Calculated properties

UP2S7 in Fddd by r2SCAN+rVV10 -> G 11.3 GPa, E 27.9 GPa, Poisson's coefficient ν 0.24, volumetric mass density 3.39 g/cc, B 15.8 GPa, universal elastic anisotropy index 1.6
NpLa<sub>3</sub>O<sub>7</sub> in #2 by DFT (r2SCAN) -> effective DOS N<sub>v</sub> (T = 300 K) 2.8e+20 cm^-3, VB1–VB2 splitting in the spin channel of the VBM 0.12 eV, energy separation between the spin-up and spin-down valence-band maxima 1.78 eV
Zn<sub>2</sub>TiSc in #225 by DFT (r2SCAN) -> ε<sub>1</sub> at 633 nm -1.3, ε<sub>2</sub> at 633 nm 14
Al<sub>2</sub>Te<sub>4</sub>O<sub>11</sub> in #14 by DFT (r2SCAN) -> slope of E<sub>g</sub> versus pressure -15.2 meV/GPa, calculated hydrostatic deformation potential of the gap (dE_g/dlnV) 0.95 eV, calculated a<sub>V</sub> (lowest direct gap) 1.26 eV, B 62.5 GPa